First-principles data

Compound	Space group	Case	Method	Remark	Result
CaO (quicklime)	-	under biaxial strain of -1% in the (110) plane	PBEsol0	-	min. optical phonon freq. at Γ (imag. as negative) 296.0 cm^-1
HfIrCu	Cmcm, No. 63	-	PET-MAD-S 1.6 (machine-learned potential)	-	ΔH$_{f}$ -0.65 eV/atom
W2O2Cl5F	C2/m	-	rVV10	doubtful: the cell and its end members may not have kept one structure	energy relative to the composition-weighted average of WOF$_{3}$ and WOCl$_{3}$ in their Cmcm forms -30.16 meV atom⁻¹
InGa$_{3}$NP$_{2}$As	Pmm2, No. 25	-	GW (G0W0@r2SCAN)	-	calculated energy gap 0.67 eV
Mo$_{6}$IrPt	Pm-3, No. 200	-	PET-OMAD-S (machine-learned potential)	-	ΔH$_{f}$ -0.10 eV/atom
AlP (aluminum phosphide)	P4$_{2}$/mnm, No. 136	fixed AlAs cell	sX-LDA	without LO-TO splitting	maximum zone-center phonon frequency (no LO-TO splitting) 423 cm^-1
VCr$_{3}$	Immm, No. 71	-	hybrid DFT (HSE06)	without LO-TO splitting	maximum zone-center phonon frequency (no LO-TO splitting) 362 cm^-1
tetragonal SmCu2Ge2	No. 139	-	WC	not the ground state	D(E) averaged from about 0.2 eV below to about 0.2 eV above E$_{F}$ 2.000 states/eV per atom; spin polarization ratio near the Fermi energy 84.29 %; largest on-site spin moment 5.504 μB